Computed values

PBEsol run on LaIr2GeP [P4/nmm], (100) surface, 6.2 Å film finished: density of states N(E) averaged over approximately EF ± 0.2 eV = 0.649 states/eV per atom
MS-B86bl run on Mg4Au3As (magnesium gold arsenide) [No. 166], (10-10)-oriented surface, d_slab = 4.0 Å finished: density of states N(E) averaged over approximately EF ± 0.2 eV = 0.277 states/eV per atom
vdW-DF3-opt2 run on CaAuAs (calcium gold arsenide), (11-20)-oriented film, with a thickness of about 11 Å, orientation given in the ordered crystal's own axes finished: density of states N(E) averaged over approximately EF ± 0.2 eV = 0.316 states/eV per atom
BEEF-vdW run on Y6Ga2Al intermetallic [No. 189], (10-10)-oriented surface, d_slab = 13.5 Å finished: density of states N(E) averaged over approximately EF ± 0.2 eV = 1.344 states/eV per atom